DFT results

Calculations on the (10-11) surface plane of rhombohedral Au3AgSn3 intermetallic (R-3, no. 148) (12.9 Å thick film) with r2SCAN+SOC (remark: doubtful: it includes the strain energy of another functional's geometry) yield a surface energy of 0.6 J/m². With optB88-vdW, we obtain for the (11-20) surface plane of rhombohedral CsLiTlBi intermetallic (R3m, no. 160) (4.9 Å thick film) (remark: doubtful: it includes the strain energy of another functional's geometry) a surface energy of 0.3 J/m². With HISS, we obtain for the (10-11) surface plane of rhombohedral Co2Sb3 (cobalt antimonide) (R-3c, no. 167) (10.5 Å thick film) (remark: doubtful: it includes the strain energy of another functional's geometry) a surface energy of 1.4 J/m². With r2SCAN+D3(BJ), we obtain for the (100) surface of Sc4CS3 (I4/mmm) (7.6 Å film) (remark: doubtful: it includes the strain energy of another functional's geometry) a surface energy of 0.9 J/m².